According to r2SCAN+rVV10//rev-vdW-DF2, the reaction Rh(acac)3* → Rh(acac)2* + acac* on Rh(211) precovered with 5.6 NH per nm² (1.78 nm² cell, acac: acetylacetonate) (remark: the same calculation in rev-vdW-DF2 missed its lab check on clean surfaces' barriers; DFT didn't follow the whole path; the slab's lower magnetic state isn't used) has a forward activation barrier from the adsorbed reactant of 1.15 eV.
At the r2SCAN+rVV10//rev-vdW-DF2 level, the reaction HCOOH* → HCO* + OH* on Ir(211) precovered with 9.1 CO per nm² (1.09 nm² cell) (remark: the same calculation in rev-vdW-DF2 missed its lab check on clean surfaces' barriers) shows a forward activation barrier from the adsorbed reactant of 1.28 eV, a transition-state energy relative to the separately adsorbed products of 0.77 eV, an E_TS − E(gas-phase reactant) of 0.39 eV and a transition-state energy relative to that on the clean surface, both referenced to the gas phase of 1.28 eV.
At the rev-vdW-DF2 level, HCOOH(a) → HCOO(a) + H(a) on Ru(0001) precovered with 1.3 1,5-COD/nm² (1.59 nm² cell, cod: 1,5-cyclooctadiene) (remark: this method missed its lab check on clean surfaces' barriers) shows a forward activation barrier from the adsorbed reactant of 0.15 eV and a transition-state energy relative to the separately adsorbed products of 1.36 eV.
At the RPBE//rev-vdW-DF2 level, the reaction (CH3)2NNH2* → N(CH3)2* + NH2* on Mo(110) precovered with 10.7 F per nm² (1.12 nm² cell) (remark: the layer rearranges into a higher form than its reference, and a lower one may exist; the layer has a lower arrangement that the search missed) shows a forward activation barrier from the adsorbed reactant of 0.67 eV.